{"formula": "lithium barium indium arsenide LiBaInAs2", "sg": "No. 66", "xc": "DFT-HSE06", "computed energy band gap [eV]": 0.61}